{"formula": "BaAl4Se7", "sg": "Pc, no. 7", "xc": "r2SCAN+rVV10", "D_calc [g/cm^3]": 4.22, "energy relative to the most stable decomposition products [meV per atom]": 13, "atomisation energy per atom [eV atom⁻¹]": 4.29}